## MoCo3Al2 in P4/mmm, (110) surface, 9.7 Å film
MACE-MPA-0 (machine-learned potential) results
surface energy: 2.27 J/m2

## calcium hexafluorotitanate (CaTiF6) in Fm-3m, (001)-oriented surface, 8.2 Å film
hybrid DFT (HSE06) results
mean distance to the nearest neighbour: 1.898 Å
distance between the film's outermost nuclei: 8.045 Å
shortest distance between two atoms: 1.756 Å